formula  space group  theory  atomic volume [Å³/atom]
BiCo3La3  P6_3/m  DFT-PBEsol  23.7